Simulation summary

tetragonal Ti2Ru3Al [P4/mmm, no. 123]; r2SCAN+SOC; theoretical band gap E_g 0.00 eV
tetragonal Co3Al2Si [P4/mmm, no. 123]; LDA+SOC; magnetic moment per atom 0.14 μ_B/atom
TaMoAs2 [Imm2], +1% biaxial strain in the (100) plane; PBEsol+DMFT; maximum long-time d-shell magnetic moment in the paramagnetic phase 0.087 μ_B; maximum instantaneous local moment of a d shell 1.757 μ_B; quasiparticle mass enhancement 1.060
monoclinic ordered BeSiP0.5As1.5 [C2, no. 5]; PET-OMat-S (machine-learned potential); heat of formation -0.26 eV atom⁻¹
Heusler ZrRu2Sn; SOGGA11; density of states within about 0.2 eV of the Fermi energy 0.122 states/eV per atom
orthorhombic ScNiCu [Cmcm, no. 63]; r2SCAN; lattice parameter a 3.936 angstrom; b-axis lattice constant 8.755 angstrom; c lattice constant 5.056 angstrom; crystal density 6.375 g/cm³; nearest-neighbor distance averaged over all atoms 2.503 angstrom
tetragonal ordered YSc0.5In0.5N2 [P4/mmm, no. 123], -1.5% (001) biaxial strain; BEEF-vdW; minimum optical phonon frequency ω_min at the Γ point (imaginary modes negative) -211.7 cm^-1
monoclinic MgZn3Hg2S5Se [Cm, no. 8]; r2SCAN; heat of formation -0.81 eV atom⁻¹
HP-bismuth sesquioxide [P31c, no. 159], -0.8% (10-10) biaxial strain; r2SCAN; static k value 40.7; vs experimental value: unstrained Bi2O3 (P21/c): static permittivity = 18.2 (298 K, at 2 MHz)
orthorhombic Mn2RhB2 [Cmmm, no. 65], +3% shear deformation between [010] and [001]; r2SCAN; nearest-neighbor distance averaged over all atoms 2.049 angstrom; minimum distance from Rh to its nearest neighbors 2.253 angstrom; distance from Rh to its farthest first-shell neighbor 2.253 angstrom
BaSrAuAs [F-43m]; PBEsol; V/N 28.4 Å³/atom
Ti3Cu [Pm-3n]; PET-MAD-S 1.6 (machine-learned potential); minimum optical phonon frequency ω_min at the Γ point (imaginary modes negative) 141.6 cm^-1
trigonal CaIrPtO6 [P312, no. 149]; PBEsol; heat of formation -1.23 eV atom⁻¹
wurtzite GaN [P63mc], +2% biaxial strain in the (10-10) plane; PBEsol; minimum optical phonon frequency ω_min at the Γ point (imaginary modes negative) 135.7 cm^-1; mean electronic dielectric constant ε_∞ 6.099; mean long-wavelength refractive index 2.470; vs experimental value: unstrained GaN (hexagonal, P63mc): refractive index = 2.4; unstrained GaN (wurtzite, P63mc): electronic permittivity = 5.4
Ti2NbGe3 [P-6m2]; PBEsol; V/N 16.0 Å³/atom
tetragonal Hf2RuNi [P4/mmm, no. 123]; LDA+SOC; density of states within about 0.2 eV of the Fermi energy 0.712 states/eV per atom; avg. Fermi velocity v_F 3.933 10⁵ m/s
orthorhombic Cd2Ag3 [Immm, no. 71], uniaxial strain ∥ [001]: -4.5%; r2SCAN; V/N 18.2 Å³/atom
monoclinic LiTe2S [Cm, no. 8]; r2SCAN; mean distance d_avg of the 5 nearest atoms from the Li site 2.765 angstrom
hexagonal BaAuCu [P-6m2, no. 187]; r2SCAN; (ρλ)_ab 19.46 10⁻¹⁶ Ω m²; ρ_0 × λ (∥ c) 33.75 10⁻¹⁶ Ω m²
rhombohedral ordered AlAs0.2Sb0.8 [R3m, no. 160], +0.75% shear deformation between [0001] and [11-20]; PBEsol (remark: without LO-TO splitting); highest-frequency Γ mode without LO–TO splitting 353 cm^-1
Ni2SiO4 [Fd-3m]; r2SCAN0; magnetic moment per atom 0.57 μ_B/atom
cubic Mg2LaAg [F-43m, no. 216]; vdW-DF-C09; heat of formation -0.18 eV atom⁻¹
rhombohedral C5N4 [R3c, no. 161], pressure: 1 GPa; r2SCAN+D4; theoretical band gap E_g 6.05 eV
hexagonal BaAgSn [P6_3/mmc, no. 194]; MACE-MPA-0 (machine-learned potential); incompressibility 24 GPa